Calculated properties

Task: estimate the r2SCAN ΔSCF on r2SCAN+rVV10 geometries result for a surface Zr atom (bonded to 6 O, and to N of the adsorbate; 1.3 Å below the adsorbate-free surface's top heavy atom) beside intact adsorbed benzotriazole on (-111)-oriented monoclinic ZrO2 after surface hydroxylation (4.5 × 10¹⁴ OH/cm² in bridging sites) (at a coverage of 0.75/nm²) (remark: its lab check passed, but had no case like this; at best metastable, as a reacted form is lower; a bond of the surface opens; less sure for a transition metal in a compound).
Answer: core-level Zr 3d5/2 binding-energy shift (relative to the substrate's own line) 0.23 eV, initial-state part of the Zr 3d5/2 shift (relative to the substrate's own line) 0.20 eV and final-state (screening) part of the Zr 3d5/2 shift (relative to the substrate's own line) 0.03 eV